Within r2SCAN, neutral Ca on the Ba site in BaCaCuBiO5 [P4mm] (36 atoms/cell) is found to have a mean radial displacement of the defect's first coordination shell (positive outward) of -0.083 Å and a maximum host-atom displacement of 0.147 Å.
Within r2SCAN, a neutral As vacancy in CdIn2SiAs4 [I-42m] (32 atoms/cell) is found to have a mean radial displacement of the defect's first coordination shell (positive outward) of -0.295 Å and a maximum host-atom displacement of 0.756 Å.
Within r2SCAN, a neutral Zn vacancy (site 2 of 2) in MgZn2O3 (magnesium zinc oxide) [P-3m1] (48 atoms/cell) is found to have a mean radial displacement of the defect's first coordination shell (positive outward) of 0.119 Å and a maximum host-atom displacement of 0.129 Å.
A neutral P vacancy in EuFe2P2 (europium iron phosphide) [I4/mmm] (25 atoms/cell) was studied in PBEsol, where its mean radial displacement of the defect's first coordination shell (positive outward) equals -0.063 Å and its maximum host-atom displacement equals 0.079 Å.